Q: What does MACE-MPA-0 (machine-learned potential) give for La$_6$O$_6$SeS$_2$ (P$\bar{3}$1m) (with the lattice vectors of Yb$_6$O$_6$SeS$_2$) (remark: doubtful: it relaxed to a cell whose proportions differ from the given one's by over 8%)?
A: The bulk modulus is 146 GPa.

Q: What does MACE-MPA-0 (machine-learned potential) give for LiGeBiTe3 (P3m1)?
A: The bulk modulus is 27 GPa.

Q: What does DFT (r2SCAN) give for niobium monoselenide (P6$_3$/mmc)?
A: The bulk modulus is 156 GPa.

Task: estimate the PET-OMAD-S (machine-learned potential) result for Mg$_5$Sc$_3$ (Cmmm).
Answer: bulk modulus 44 GPa

Task: estimate the MACE-MPA-0 (machine-learned potential) result for Co$_4$Ga$_3$Ge (R$\bar{3}$m).
Answer: bulk modulus 180 GPa

Task: estimate the DFT (PBEsol) result for Fe2CoB2 (P4/mbm).
Answer: bulk modulus 270 GPa

Task: estimate the MACE-MPA-0 (machine-learned potential) result for Ga6O (R-3m).
Answer: bulk modulus 41 GPa

Task: estimate the PET-OMAD-S (machine-learned potential) result for Mg$_3$Zn$_3$S$_4$Se$_2$ (P3m1).
Answer: bulk modulus 60 GPa

Q: What does PET-OMAD-S (machine-learned potential) give for Sr$_2$HgGe (P4/mmm) (67% unlike-species pairs, P4/mmm ordering)?
A: The bulk modulus is 35 GPa.

Q: What does DFT (r2SCAN) give for Nb$_2$CuCS$_2$ (P3m1)?
A: The bulk modulus is 165 GPa.

Q: What does DFT (r2SCAN) give for TaWCo$_3$Al$_3$ (Pmm2) (remark: doubtful)?
A: The bulk modulus is 183 GPa.

Task: estimate the DFT (r2SCAN) result for NaScAsH (P6$_3$mc) (with the lattice vectors of NaAlAsH).
Answer: bulk modulus 50 GPa

Task: estimate the DFT (PBEsol) result for LiZrPtIn (P4/nmm).
Answer: bulk modulus 101 GPa

Task: estimate the DFT (r2SCAN) result for CrNiCo$_4$Al$_2$ (R$\bar{3}$m).
Answer: bulk modulus 203 GPa

Q: What does MACE-MPA-0 (machine-learned potential) give for BaNi$_2$Si (P6$_3$/mmc)?
A: The bulk modulus is 74 GPa.

Q: What does DFT (PBEsol) give for IrPtNi2Al4 (I4mm)?
A: The bulk modulus is 194 GPa.